Calculated properties

crystal, system, functional, remark, activation energy Ea (reference: reactants adsorbed separately) [eV]
the reaction CCHCH2CHCCH2CH2CHO* + O* → CCHCH2CCCH2CH2CHO* + OH* on Ru(0001), -, RPBE//rev-vdW-DF2, -, 1.24
the reaction CH3C(O)CC(CH3)O* + O* → CH3C(O)CC(CH2)O* + OH* on Mo(110), -, optB88-vdW//rev-vdW-DF2, the same calculation in rev-vdW-DF2 missed its lab check, 1.43
reaction RhCp(CO)2* + O* → Rh(cyclo[CCHCHCHCH])(CO)2* + OH* on Rh(111) precovered with 10.2 O per nm², in-plane cell area 1.57 nm², RPBE//rev-vdW-DF2, -, 2.18
elementary step CH3C(O)O* + O* → CH2C(O)O* + OH* on Ir(111), -, RPBE//rev-vdW-DF2, -, 1.94